Computed values

RbK2OsO4 [I-4m2], (100)-oriented surface, 15.8 Å film | WC | maximum atom-resolved spin moment: 0.663 μB
Li3PrSb2 [P-3m1], (10-10)-oriented surface, 3.9 Å film | MGGAC | maximum atom-resolved spin moment: 2.078 μB
FePd2O6 [P-31m], two-dimensional crystal, 2 layers | r2SCAN | maximum atom-resolved spin moment: 3.455 μB
iron oxybromide [P2/c] | rVV10 | maximum atom-resolved spin moment: 3.454 μB